Computed values

Calculations on Mn$_{2}$AlGaGe$_{2}$ (manganese aluminum gallium germanide) in Imma, no. 74 (ferromagnetic) with GGA-PBEsol yield an average DOS within approximately ±0.4 eV of the Fermi level of 0.545 states/eV per atom, a near-E$_{F}$ spin polarization of -42.15 % and a highest spin magnetic moment among all atomic sites of 1.703 μB.

With HSE, we obtain for SrCa$_{3}$Hf$_{4}$Sb$_{8}$ (strontium calcium hafnium antimonide) in R$\bar{3}$m, no. 166 (at a pressure of 4 GPa) an average DOS within approximately ±0.4 eV of the Fermi level of 0.163 states/eV per atom.

With LDA, we obtain for the Sc-Cr-Ir compound Sc$_{6}$CrIr$_{5}$ in Immm, no. 71 (at a pressure of 6 GPa) an average DOS within approximately ±0.4 eV of the Fermi level of 0.545 states/eV per atom, a near-E$_{F}$ spin polarization of -43.86 % and a highest spin magnetic moment among all atomic sites of 2.618 μB.

Calculations on VMo$_{3}$S$_{7}$Se in P3m1, no. 156 (in the unit cell of VSn$_{3}$S$_{7}$Se) with rVV10 yield an average DOS within approximately ±0.4 eV of the Fermi level of 1.086 states/eV per atom, a near-E$_{F}$ spin polarization of 20.51 % and a highest spin magnetic moment among all atomic sites of 1.212 μB.